With LDA, we obtain for substitutional Sn on the Ge site (4-fold site) in germanium(II) sulfide (GeS) (space group #38) (on 1 of 12 sublattice sites) (remark: doubtful: it includes the strain energy of another functional's geometry) an energy of substitution of -0.26 eV.

Calculations on the (10-10) face of SnIrSc (space group #189) (film 19.5 angstroms in thickness) with vdW-DF-cx yield a density of electronic states g(E) within roughly 0.2 eV on either side of the Fermi level of 0.582 states/eV per atom.

Calculations on a neutral N interstitial in Y<sub>6</sub>PSe<sub>3</sub>S<sub>2</sub> (space group #12) (36-atom simulation cell) with HSE06 yield a density of electronic states g(E) within roughly 0.4 eV on either side of the Fermi level of 0.271 states/eV per atom.

With PBEsol, we obtain for the (110) face of AuLaSrGe (space group #216) (film 7.9 angstroms in thickness) a calculated band-gap energy of 0.00 eV.

Calculations on yttrium selenide fluoride (YSeF) (space group #129) with PBEsol yield a ΔE<sub>f</sub> of -2.92 eV per atom.

Calculations on the (001) surface of PdAu2In6 (space group Immm) (20.6 Å film) with r2SCAN yield a density of electronic states g(E) within roughly 0.2 eV on either side of the Fermi level of 0.401 states/eV per atom.

With TASK, we obtain for the (10-10) face of Ga<sub>3</sub>MnLa<sub>3</sub>Ge<sub>2</sub> (space group #189) (film 18.7 angstroms in thickness) (remark: not the ground state) a net spin moment of 0.41 Bohr magnetons per atom.

Calculations on NbSi<sub>7</sub>N<sub>8</sub>O<sub>4</sub> (space group #1) (widely separated impurity pair) with r2SCAN (remark: doubtful: the cell isn't fully relaxed) yield a net spin magnetization integrated over the cell of 2 μ_B, a maximum local spin moment of 0.484 μ_B and an energy of the pair relative to the two isolated defects of -0.453 eV.

Calculations on a neutral missing Mg atom in SnPd<sub>4</sub>YMg<sub>2</sub> (space group #166) (32-atom supercell, referenced to the pure elements) with rMS-RPBEl (remark: doubtful: it includes the strain energy of another functional's geometry) yield a formation enthalpy of 1.79 eV.

With SevenNet-l3i5 (machine-learned potential), we obtain for W2FeB2 (space group P4/mbm) a mean atomic volume of 10.5 Å³/atom.

With PBEsol, we obtain for CrCoP<sub>2</sub> (space group #26) a lowest q = 0 optical phonon frequency ν<sub>opt</sub> (minus sign if imaginary) of 185.5 cm^-1.

With HSE06, we obtain for substitutional Si on the Ge site (site 3 of 3) in ZnPt<sub>3</sub>Sr<sub>2</sub>Ge<sub>4</sub> (space group #21) (on 1 of 12 sublattice sites) a density of electronic states g(E) within roughly 0.4 eV on either side of the Fermi level of 0.329 states/eV per atom.

Calculations on the (010) surface of CdZn4Se2Te3 (space group Cm) (8.5 Å film) with HSE06 yield an IP of 5.97 eV.

With r2SCAN-L, we obtain for Rh<sub>3</sub>BSn (space group #140) a density of electronic states g(E) within roughly 0.2 eV on either side of the Fermi level of 0.387 states/eV per atom.

With PBEsol, we obtain for CrW<sub>2</sub>NbN<sub>2</sub> (space group #99) a net spin moment of 0.26 Bohr magnetons per atom.

Calculations on the (100) face of Ag<sub>4</sub>BaSb<sub>2</sub> (space group #136) (film 4.2 angstroms in thickness) with MACE-MPA-0 (machine-learned potential) yield a surface formation energy of 0.57 J m-2.

With LDA, we obtain for a neutral missing Nb atom (site 2 of 3) in Nb<sub>3</sub>Ta<sub>5</sub>C<sub>2</sub>N<sub>2</sub> (space group #156) (48-atom supercell, referenced to the pure elements) (remark: doubtful: it includes the strain energy of another functional's geometry) a formation enthalpy of 3.71 eV.

Calculations on a (001) slab of In<sub>2</sub>PdSc (thickness ≈ 11 Å, indices referred to the ordered cell, Al substituted for the outermost In) with PBEsol yield a density of electronic states g(E) within roughly 0.2 eV on either side of the Fermi level of 0.633 states/eV per atom.

Calculations on a neutral missing Sc atom in NbSc<sub>2</sub>B<sub>6</sub> (space group #191) (27-atom supercell, referenced to the pure elements) with PBEsol yield a formation enthalpy of 5.54 eV.

With r2SCAN, we obtain for Pb<sub>6</sub>STe<sub>5</sub> (space group #12) a mean atomic volume of 33.4 Å³/atom.

Calculations on a (010) slab of FeReP (approximately 8 Å thick, with Cr on the outermost Fe sites) with HSE06 yield a density of electronic states g(E) within roughly 0.2 eV on either side of the Fermi level of 0.241 states/eV per atom, a spin polarization near the Fermi level of 33.90 % and a maximum local spin moment of 3.374 μ_B.

With r2SCAN, we obtain for a (100) slab of Ta<sub>4</sub>N<sub>5</sub> (approximately 14 Å thick, with C on the outermost N sites) a density of electronic states g(E) within roughly 0.2 eV on either side of the Fermi level of 0.285 states/eV per atom.

With rVV10, we obtain for NbSn2S6 (space group R-3) a compression modulus of 37 GPa.

With optPBE-vdW, we obtain for Cu4MnNiGe2S8 (space group Amm2) (remark: doubtful: it includes the strain energy of another functional's geometry) a ΔE<sub>f</sub> of -0.44 eV per atom.

With r2SCAN, we obtain for the (100) face of Zn<sub>3</sub>Cd<sub>2</sub>Se<sub>5</sub> (space group #119) (film 8.2 angstroms in thickness) a surface formation energy of 0.38 J m-2.

With r2SCAN, we obtain for Co<sub>5</sub>Fe<sub>2</sub> (space group #12) a net spin moment of 2.09 Bohr magnetons per atom.

With HSE06, we obtain for NaK<sub>2</sub>I<sub>3</sub> (space group #71) a ΔE<sub>f</sub> of -1.60 eV per atom.

With PBEsol, we obtain for Au<sub>4</sub>RhSc<sub>5</sub> (space group #123) a compression modulus of 123 GPa.

Calculations on substitutional Ga on the Sb site in Au<sub>3</sub>Sb<sub>2</sub> (space group #166) (on 1 of 14 sublattice sites) with HSE06 yield a density of electronic states g(E) within roughly 0.4 eV on either side of the Fermi level of 0.377 states/eV per atom.

With r2SCAN, we obtain for AgMo<sub>7</sub> (space group #12) a unit-cell edge length a of 5.473 Å, a b-axis length of 8.908 Å and a c lattice constant of 5.489 Å.

With HSE06, we obtain for the (11-20) face of AlRuLa<sub>2</sub>O<sub>6</sub> (space group #148) (film 11.1 angstroms in thickness) a calculated band-gap energy of 1.78 eV.

Calculations on InVNbC (space group #164) with HSE06 yield a density of electronic states g(E) within roughly 0.4 eV on either side of the Fermi level of 0.408 states/eV per atom, a G<sub>VRH</sub> of 110.0 GPa, a Hill Young's modulus E<sub>H</sub> of 269.7 GPa, an elastic stiffness c11 of 311.4 GPa, an elastic stiffness c12 of 87.25 GPa and an elastic stiffness c13 of 97.08 GPa.